Calculated properties

## Ba3Nb6Si4O26 (space group P31m)
the study of doping limits (r2SCAN, against HSE06's band edges) results
E_pin(p-type) − E_VBM: 1.80 eV

## NaCuNb2S4 (space group P3m1, trigonal)
the study of doping limits (r2SCAN, against HSE06's band edges) results
E_pin(p-type) − E_VBM: -0.11 eV
n-type pinning energy below the CBM: 1.36 eV

## GeS (space group P21/m, monoclinic)
the study of doping limits (r2SCAN+rVV10, against HSE06's band edges) results
E_pin(p-type) − E_VBM: -0.75 eV
n-type pinning energy below the CBM: 0.24 eV

## rock-salt SrSe (space group Fm-3m, cubic)
the study of doping limits (r2SCAN+rVV10, against HSE06's band edges) results
E_pin(p-type) − E_VBM: -0.57 eV
n-type pinning energy below the CBM: -1.43 eV

## GaAl3Te5 (space group R32, rhombohedral)
the study of doping limits (r2SCAN+rVV10, against HSE06's band edges) results
E_pin(p-type) − E_VBM: 0.34 eV
n-type pinning energy below the CBM: 1.27 eV
lower of the n-type and p-type doping limits: 0.34 eV

## Bi2SnTeO8 (space group P-1, triclinic)
the study of doping limits (r2SCAN, against HSE06's band edges) results
E_pin(p-type) − E_VBM: 2.02 eV
n-type pinning energy below the CBM: 0.99 eV

## Li2BaGeTe4 (space group I-42m)
the study of doping limits (r2SCAN+rVV10, against HSE06's band edges) results
E_pin(p-type) − E_VBM: -0.05 eV
n-type pinning energy below the CBM: -0.25 eV

## MgSc4(SH)2S6 (space group Imm2, orthorhombic)
the study of doping limits (r2SCAN, against HSE06's band edges) results
E_pin(p-type) − E_VBM: 0.93 eV
n-type pinning energy below the CBM: 1.20 eV
lower of the n-type and p-type doping limits: 0.93 eV

## InAsO4 (space group Cmcm, orthorhombic)
the study of doping limits (r2SCAN, against HSE06's band edges) results
E_pin(p-type) − E_VBM: 1.12 eV
n-type pinning energy below the CBM: -0.90 eV

## Ag2CuPS4 (space group I-42m)
the study of doping limits (r2SCAN, against HSE06's band edges) results
E_pin(p-type) − E_VBM: -0.66 eV
n-type pinning energy below the CBM: 0.84 eV

## Cd2O(CO3) (space group Pnma, orthorhombic)
the study of doping limits (r2SCAN, against HSE06's band edges) results
E_pin(p-type) − E_VBM: 0.95 eV

## Li3MgZnAl7Sb4Te8 (space group P1)
the study of doping limits (r2SCAN+rVV10, against HSE06's band edges) results
E_pin(p-type) − E_VBM: 0.68 eV
n-type pinning energy below the CBM: 0.70 eV
lower of the n-type and p-type doping limits: 0.68 eV

## ordered In0.2Ga0.8As (space group P21, monoclinic)
the study of doping limits (r2SCAN+rVV10, against HSE06's band edges) results
E_pin(p-type) − E_VBM: -0.94 eV
n-type pinning energy below the CBM: -0.33 eV

## ordered Mg0.25Hg0.75Te (space group I-42m, tetragonal)
the study of doping limits (r2SCAN+rVV10, against HSE06's band edges) results
E_pin(p-type) − E_VBM: -0.03 eV
n-type pinning energy below the CBM: -0.20 eV

## In2SnO5 (space group Cmcm, orthorhombic)
the study of doping limits (r2SCAN, against HSE06's band edges) results
E_pin(p-type) − E_VBM: 2.10 eV
n-type pinning energy below the CBM: -0.91 eV

## BeZnP4 (space group P41, tetragonal)
the study of doping limits (r2SCAN, against HSE06's band edges) results
E_pin(p-type) − E_VBM: -0.40 eV
n-type pinning energy below the CBM: -0.51 eV
higher of the two doping limits, each measured into the gap from its band edge: -0.40 eV

## In6AlAs7 (space group Cm, monoclinic)
the study of doping limits (r2SCAN+rVV10, against HSE06's band edges) results
E_pin(p-type) − E_VBM: -0.47 eV
n-type pinning energy below the CBM: -0.96 eV

## Cu4In3Si4BS16 (space group P-4, tetragonal)
the study of doping limits (r2SCAN, against HSE06's band edges) results
E_pin(p-type) − E_VBM: 1.39 eV
n-type pinning energy below the CBM: 1.64 eV
lower of the n-type and p-type doping limits: 1.39 eV

## ordered Ga0.5Al0.5Te (space group Cm, monoclinic)
the study of doping limits (r2SCAN+rVV10, against HSE06's band edges) results
E_pin(p-type) − E_VBM: -0.37 eV

## Sb2O5 (space group C2/c, monoclinic)
the study of doping limits (r2SCAN, against HSE06's band edges) results
E_pin(p-type) − E_VBM: 1.24 eV
n-type pinning energy below the CBM: -1.49 eV

## CsMg4As3 (space group P4/mmm, tetragonal)
the study of doping limits (r2SCAN, against HSE06's band edges) results
E_pin(p-type) − E_VBM: -0.11 eV
n-type pinning energy below the CBM: -0.45 eV

## GaAlTe3 (space group Cc, monoclinic)
the study of doping limits (r2SCAN+rVV10, against HSE06's band edges) results
E_pin(p-type) − E_VBM: -0.17 eV
n-type pinning energy below the CBM: 0.33 eV
lower of the n-type and p-type doping limits: -0.17 eV

## HfSn4O10 (space group Cmmm, orthorhombic)
the study of doping limits (r2SCAN, against HSE06's band edges) results
E_pin(p-type) − E_VBM: 0.59 eV
n-type pinning energy below the CBM: -1.76 eV

## CsRbSn2O3 (space group R-3m, rhombohedral)
the study of doping limits (r2SCAN, against HSE06's band edges) results
E_pin(p-type) − E_VBM: -0.80 eV